Simulation summary

* rutile SnO2 (P42/mnm), Zn on Sn's site, charge 0, spin 1, about C2v symmetry, nucleus: Sn with 6 O at 1.99 to 2.16 Å, 2.16 Å from the atom with the most spin, mean of 2 alike: DFT-HSE06 (remark: a lower, rearranged state exists; the isotropic part lacks core polarization) principal ¹¹⁹Sn hyperfine coupling constant of smallest magnitude 57.5 MHz, intermediate-magnitude principal value of the ¹¹⁹Sn hyperfine tensor 60.4 MHz, largest-magnitude principal value of the ¹¹⁹Sn hyperfine tensor 68.5 MHz